pristine Rh(111), surface Rh atom (bonded to H and 9 Rh; level with the adsorbate-free surface's top heavy atom; one of 2 alike) beside reacted SiH2I2 (split into SiH (on Rh), H (on Rh) and 2 × I (on Rh)), areal coverage of 1.01 per square nanometer by r2SCAN ΔSCF on r2SCAN+rVV10 geometries (remark: its lab check passed, but had no case like this; other products may be lower) => core-level Rh 3d5/2 binding energy (from the Fermi level, calibrated to one measured line) 306.73 eV, core-level Rh 3d5/2 binding-energy shift (relative to the substrate's own line) -0.49 eV, initial-state part of the Rh 3d5/2 shift (relative to the substrate's own line) -0.54 eV, final-state (screening) part of the Rh 3d5/2 shift (relative to the substrate's own line) 0.05 eV